Simulation summary

Formula & Symmetry & Case & Method & Density of states within about 0.4 eV of the Fermi energy [states/eV per atom] \\
\hline
Sr3PtSn3 & P-1 & neutral Sr vacancy (V_{Sr}) (15-fold site), 28-atom cell & HSE06 & 0.374 \\